DFT results

Zr₃TaAl₂C₂ (#8) | HSE06 (remark: doubtful: it includes the strain energy of another functional's geometry) | enthalpy of mixing ΔH_mix from the P63/mmc end members Ta₂AlC and Zr₂AlC -14.12 meV atom⁻¹